First-principles data

bare Cu(111), reaction Ru(EtCp)2 → C14H17Ru* + H* (by C-H scission; Ru(EtCp)2 = bis(ethylcyclopentadienyl)ruthenium) at a full inhibitor layer of hexafluoroacetylacetone (enol) (bound by Hhfac → C5HO2F6* + ½ H2; 2.7 per nm²), less one molecule per cell,, 1.48 nm² cell
functional: optB88-vdW//r²SCAN+rVV10
remark: not checked against measurements; an unconfirmed saddle; the inhibitors move aside, over an unknown barrier
transition-state energy (relative to the separated reactants): 0.42 eV
activation barrier (from the adsorbed state): 1.94 eV
shift of the transition-state energy by the inhibitor (inhibited less uninhibited surface, each at its best site): 0.25 eV